| Crystal | Space group | Functional | Result |
|---|---|---|---|
| Ga₄Ag₈Sr | No. 139 | r²SCAN | nearest-neighbour spacing d(Ga–Ga) 2.64 Å; closest Ag–Ga contact distance 2.73 Å; nearest-neighbour spacing d(Ag–Ag) 2.81 Å; closest Sr–Ag contact distance 3.33 Å |
| AuSc₃Si₃ | No. 12 | r²SCAN | real part of the dielectric function at 633 nm 7.2; imaginary part of the dielectric function at 633 nm 17 |